Q: What does r²SCAN+rVV10 shifted to the HSE06 gap give for HgBaBr4 (I41/a, no. 88)?
A: The optical absorption edge at 1 μm⁻¹ (direct transitions only) is 3.51 eV, the computed excess of the optical onset over the energy gap is 0.02 eV, the optical absorption edge at 10 μm⁻¹ (direct transitions only) is 3.87 eV, the α at 589 nm (direct transitions only) is 0.00 per μm and the limiting efficiency of a 0.5-micrometre-thick solar cell based on the direct absorption spectrum is 1.2 %.

Q: What does r²SCAN+U shifted to the HSE06 gap give for MnRb3O4 (C2, no. 5)?
A: The optical absorption edge at 1 μm⁻¹ (direct transitions only) is 3.81 eV, the computed excess of the optical onset over the energy gap is 0.05 eV, the optical absorption edge at 10 μm⁻¹ (direct transitions only) is 3.92 eV, the α at 589 nm (direct transitions only) is 0.00 per μm and the limiting efficiency of a 0.5-micrometre-thick solar cell based on the direct absorption spectrum is 0.2 %.

Task: estimate the r²SCAN+rVV10 shifted to the HSE06 gap result for Cs5H3At2 (C2/m, no. 12).
Answer: optical absorption edge at 1 μm⁻¹ (direct transitions only) 3.81 eV, computed excess of the optical onset over the energy gap 0.14 eV, optical absorption edge at 10 μm⁻¹ (direct transitions only) 4.31 eV, α at 589 nm (direct transitions only) 0.00 per μm and limiting efficiency of a 0.5-micrometre-thick solar cell based on the direct absorption spectrum 0.2 %

Task: estimate the r²SCAN shifted to the HSE06 gap result for In2CoIO8 (Cmmm, no. 65).
Answer: optical absorption edge at 1 μm⁻¹ (direct transitions only) 3.44 eV, computed excess of the optical onset over the energy gap 0.69 eV, optical absorption edge at 10 μm⁻¹ (direct transitions only) 3.72 eV, α at 589 nm (direct transitions only) 0.00 per μm and limiting efficiency of a 0.5-micrometre-thick solar cell based on the direct absorption spectrum 2.5 %

Q: What does r²SCAN shifted to the HSE06 gap give for Mg3BN3 (P63/m)?
A: The optical absorption edge at 1 μm⁻¹ (direct transitions only) is 3.78 eV, the computed excess of the optical onset over the energy gap is 0.58 eV, the optical absorption edge at 10 μm⁻¹ (direct transitions only) is 4.44 eV, the α at 589 nm (direct transitions only) is 0.00 per μm and the limiting efficiency of a 0.5-micrometre-thick solar cell based on the direct absorption spectrum is 0.3 %.

Q: What does r²SCAN+rVV10 shifted to the HSE06 gap give for AlInCl6 (C2, no. 5)?
A: The optical absorption edge at 1 μm⁻¹ (direct transitions only) is 5.35 eV, the computed excess of the optical onset over the energy gap is 0.14 eV, the optical absorption edge at 10 μm⁻¹ (direct transitions only) is 5.52 eV, the α at 589 nm (direct transitions only) is 0.00 per μm and the limiting efficiency of a 0.5-micrometre-thick solar cell based on the direct absorption spectrum is 0.0 %.

Task: estimate the r²SCAN shifted to the HSE06 gap result for AlSrRbF6 (Imma, no. 74).
Answer: optical absorption edge at 1 μm⁻¹ (direct transitions only) 9.08 eV, computed excess of the optical onset over the energy gap 0.16 eV, optical absorption edge at 10 μm⁻¹ (direct transitions only) 10.00 eV, α at 589 nm (direct transitions only) 0.00 per μm and limiting efficiency of a 0.5-micrometre-thick solar cell based on the direct absorption spectrum 0.0 %

Q: What does r²SCAN shifted to the HSE06 gap give for Li2BeSiS4 (I-4)?
A: The optical absorption edge at 1 μm⁻¹ (direct transitions only) is 4.99 eV, the computed excess of the optical onset over the energy gap is 0.75 eV, the optical absorption edge at 10 μm⁻¹ (direct transitions only) is 5.40 eV, the α at 589 nm (direct transitions only) is 0.00 per μm and the limiting efficiency of a 0.5-micrometre-thick solar cell based on the direct absorption spectrum is 0.0 %.

Task: estimate the r²SCAN+U shifted to the HSE06 gap result for Na2NiPO4F (P21/c, no. 14).
Answer: optical absorption edge at 1 μm⁻¹ (direct transitions only) 5.82 eV, computed excess of the optical onset over the energy gap 0.22 eV, optical absorption edge at 10 μm⁻¹ (direct transitions only) 6.11 eV, α at 589 nm (direct transitions only) 0.00 per μm and limiting efficiency of a 0.5-micrometre-thick solar cell based on the direct absorption spectrum 0.0 %

Task: estimate the r²SCAN+U shifted to the HSE06 gap result for FeCrP2O8 (P21/m, no. 11).
Answer: optical absorption edge at 1 μm⁻¹ (direct transitions only) 3.44 eV, computed excess of the optical onset over the energy gap 0.02 eV, optical absorption edge at 10 μm⁻¹ (direct transitions only) 3.64 eV, α at 589 nm (direct transitions only) 0.00 per μm and limiting efficiency of a 0.5-micrometre-thick solar cell based on the direct absorption spectrum 1.5 %

Task: estimate the r²SCAN shifted to the HSE06 gap result for Er2SiO4Se (Pbcm) (remark: 4f levels left out).
Answer: optical absorption edge at 1 μm⁻¹ (direct transitions only) 3.80 eV, computed excess of the optical onset over the energy gap 0.08 eV, optical absorption edge at 10 μm⁻¹ (direct transitions only) 3.94 eV, α at 589 nm (direct transitions only) 0.00 per μm and limiting efficiency of a 0.5-micrometre-thick solar cell based on the direct absorption spectrum 0.3 %

Task: estimate the r²SCAN+rVV10 shifted to the HSE06 gap result for C12H12N2O8S (P-1, no. 2).
Answer: optical absorption edge at 1 μm⁻¹ (direct transitions only) 4.40 eV, computed excess of the optical onset over the energy gap 0.24 eV, optical absorption edge at 10 μm⁻¹ (direct transitions only) 5.27 eV, α at 589 nm (direct transitions only) 0.00 per μm and limiting efficiency of a 0.5-micrometre-thick solar cell based on the direct absorption spectrum 0.0 %

Task: estimate the r²SCAN shifted to the HSE06 gap result for yttrium oxyborate (Cmc21, no. 36).
Answer: optical absorption edge at 1 μm⁻¹ (direct transitions only) 6.44 eV, computed excess of the optical onset over the energy gap 0.36 eV, optical absorption edge at 10 μm⁻¹ (direct transitions only) 6.77 eV, α at 589 nm (direct transitions only) 0.00 per μm and limiting efficiency of a 0.5-micrometre-thick solar cell based on the direct absorption spectrum 0.0 %

Task: estimate the r²SCAN shifted to the HSE06 gap result for Cs3KN2O6 (P-3m1, no. 164).
Answer: optical absorption edge at 1 μm⁻¹ (direct transitions only) 3.02 eV, computed excess of the optical onset over the energy gap 0.04 eV, optical absorption edge at 10 μm⁻¹ (direct transitions only) 3.05 eV, α at 589 nm (direct transitions only) 0.00 per μm and limiting efficiency of a 0.5-micrometre-thick solar cell based on the direct absorption spectrum 1.5 %

Q: What does r²SCAN+rVV10 shifted to the HSE06 gap give for C10H12N2O10Zn2 (P21/c, no. 14)?
A: The optical absorption edge at 1 μm⁻¹ (direct transitions only) is 4.62 eV, the computed excess of the optical onset over the energy gap is 0.17 eV, the optical absorption edge at 10 μm⁻¹ (direct transitions only) is 5.53 eV, the α at 589 nm (direct transitions only) is 0.00 per μm and the limiting efficiency of a 0.5-micrometre-thick solar cell based on the direct absorption spectrum is 0.0 %.

Task: estimate the r²SCAN+rVV10 shifted to the HSE06 gap result for Cu2SrF8 (C2/m, no. 12).
Answer: optical absorption edge at 1 μm⁻¹ (direct transitions only) 3.70 eV, computed excess of the optical onset over the energy gap 0.23 eV, optical absorption edge at 10 μm⁻¹ (direct transitions only) 4.82 eV, α at 589 nm (direct transitions only) 0.00 per μm and limiting efficiency of a 0.5-micrometre-thick solar cell based on the direct absorption spectrum 0.5 %

Q: What does r²SCAN+rVV10 shifted to the HSE06 gap give for NH11F8 (P21/c, no. 14)?
A: The optical absorption edge at 1 μm⁻¹ (direct transitions only) is 10.10 eV, the computed excess of the optical onset over the energy gap is 0.12 eV, the optical absorption edge at 10 μm⁻¹ (direct transitions only) is 10.93 eV, the α at 589 nm (direct transitions only) is 0.00 per μm and the limiting efficiency of a 0.5-micrometre-thick solar cell based on the direct absorption spectrum is 0.0 %.

Q: What does r²SCAN shifted to the HSE06 gap give for InLiSiO4 olivine?
A: The optical absorption edge at 1 μm⁻¹ (direct transitions only) is 5.50 eV, the computed excess of the optical onset over the energy gap is 0.42 eV, the optical absorption edge at 10 μm⁻¹ (direct transitions only) is 6.44 eV, the α at 589 nm (direct transitions only) is 0.00 per μm and the limiting efficiency of a 0.5-micrometre-thick solar cell based on the direct absorption spectrum is 0.0 %.

Task: estimate the r²SCAN shifted to the HSE06 gap result for Li5Ca9B7O21F2 (P1, no. 1).
Answer: optical absorption edge at 1 μm⁻¹ (direct transitions only) 7.10 eV, computed excess of the optical onset over the energy gap 1.08 eV, optical absorption edge at 10 μm⁻¹ (direct transitions only) 7.89 eV, α at 589 nm (direct transitions only) 0.00 per μm and limiting efficiency of a 0.5-micrometre-thick solar cell based on the direct absorption spectrum 0.0 %

Task: estimate the r²SCAN+rVV10 shifted to the HSE06 gap result for C26H34N2O4 (P-1).
Answer: optical absorption edge at 1 μm⁻¹ (direct transitions only) 2.97 eV, computed excess of the optical onset over the energy gap 0.03 eV, optical absorption edge at 10 μm⁻¹ (direct transitions only) 2.98 eV, α at 589 nm (direct transitions only) 0.00 per μm and limiting efficiency of a 0.5-micrometre-thick solar cell based on the direct absorption spectrum 4.8 %

Q: What does r²SCAN+U shifted to the HSE06 gap give for NiCoMnF6 (P42nm)?
A: The optical absorption edge at 1 μm⁻¹ (direct transitions only) is 5.15 eV, the computed excess of the optical onset over the energy gap is 0.29 eV, the optical absorption edge at 10 μm⁻¹ (direct transitions only) is 5.29 eV, the α at 589 nm (direct transitions only) is 0.00 per μm and the limiting efficiency of a 0.5-micrometre-thick solar cell based on the direct absorption spectrum is 0.0 %.

Task: estimate the r²SCAN+rVV10 shifted to the HSE06 gap result for sulfur(VI) oxide (Ama2, no. 40).
Answer: optical absorption edge at 1 μm⁻¹ (direct transitions only) 6.81 eV, computed excess of the optical onset over the energy gap 0.18 eV, optical absorption edge at 10 μm⁻¹ (direct transitions only) 8.31 eV, α at 589 nm (direct transitions only) 0.00 per μm and limiting efficiency of a 0.5-micrometre-thick solar cell based on the direct absorption spectrum 0.0 %

Task: estimate the r²SCAN shifted to the HSE06 gap result for Sb2(HPO3)3 (P-1).
Answer: optical absorption edge at 1 μm⁻¹ (direct transitions only) 5.33 eV, computed excess of the optical onset over the energy gap 0.11 eV, optical absorption edge at 10 μm⁻¹ (direct transitions only) 5.47 eV, α at 589 nm (direct transitions only) 0.00 per μm and limiting efficiency of a 0.5-micrometre-thick solar cell based on the direct absorption spectrum 0.0 %

Task: estimate the r²SCAN+rVV10 shifted to the HSE06 gap result for UTlO3Cl (P21/m, no. 11).
Answer: optical absorption edge at 1 μm⁻¹ (direct transitions only) 3.57 eV, computed excess of the optical onset over the energy gap 0.11 eV, optical absorption edge at 10 μm⁻¹ (direct transitions only) 4.07 eV, α at 589 nm (direct transitions only) 0.00 per μm and limiting efficiency of a 0.5-micrometre-thick solar cell based on the direct absorption spectrum 1.0 %